AgAu11In2Sn2 (space group I4/mmm); r2SCAN+D3(BJ) (remark: doubtful); near-Fermi-level density of states (DOS, window half-width ≈ 0.4 eV) 0.290 states/eV per atom
CuAu-ordered CuInS2 (space group P-4m2, no. 115); PBEsol; calculated energy of the lowest unoccupied state relative to the highest occupied state 0.000 eV
trigonal Al4N3P (space group P3m1, no. 156); r2SCAN (remark: without LO-TO splitting); ω_max(Γ) 780 1/cm
Mg3ZnSi4O12 (space group C2); SevenNet-0 (machine-learned potential); G_H 31.74 GPa; Young's modulus (Voigt–Reuss–Hill average) 85.79 GPa; Γ-point frequency of the computational cell's topmost phonon branch 1072 1/cm; formation energy referenced to the Ibam phases of ZnSiO3 and MgSiO3 -1.211 meV atom⁻¹; Poisson's ratio from the Hill-averaged bulk and shear moduli 0.351; polycrystalline longitudinal sound velocity 7.364 km s⁻¹
monoclinic SnGeSTe(0 1 0) slab (space group Cm, no. 8), thickness t = 4.2 Å; HSE06@PBE; CBM depth below vacuum 3.57 eV
TiBi2AlO6 (space group R-3), (11-20) surface, 11.1 Å film; PBEsol; average nearest-neighbor distance 1.936 Å; separation of the film's two opposite outermost atomic planes 10.64 Å; shortest interatomic contact 1.751 Å
Pb6S5Se (space group C2/m); PET-OMat-S (machine-learned potential); mean atomic volume 27.6 Å3/atom
β-MoGe2(1 0 1) slab, thickness t = 9.3 Å; r2SCAN; near-Fermi-level density of states (DOS, window half-width ≈ 0.2 eV) 0.521 states/eV per atom
Ta5NbN3 (space group Cm), O substituting for N (site 2 of 2), 1 in 9; r2SCAN+D3(BJ)-ATM (remark: doubtful: it includes the strain energy of another functional's geometry); substitution energy E_sub -0.32 eV
tetragonal TaSTe(0 0 1) slab (space group I-4m2, no. 119), thickness t = 5.2 Å; r2SCAN; near-Fermi-level density of states (DOS, window half-width ≈ 0.2 eV) 0.447 states/eV per atom
trigonal Zr3Fe4Sb2 (space group P31m, no. 157), point defect V_Zr⁰, supercell of 27 atoms; PBEsol (remark: doubtful); near-Fermi-level density of states (DOS, window half-width ≈ 0.4 eV) 0.984 states/eV per atom; spin polarisation in the vicinity of the Fermi level -10.86 %; net spin magnetization integrated over the cell 8.05 Bohr magnetons; maximum spin magnetic moment on a single atom 2.533 Bohr magnetons
zinc-blende InP (space group F-43m), (110) surface, 6.3 Å film; PBE; E_surf 0.62 J/m²; vs experiment: surface energy = 0.86 J/m² ((110) face, fracture surface energy)